formula  space group  functional  lowest optical phonon at the zone centre (negative if imaginary) [cm⁻¹]
AlNbO4 (aluminum niobate)  C2/c  SevenNet-0 (machine-learned potential)  149.6
BaMgAu2Zn2  P-3m1  DFT (PBEsol)  51.18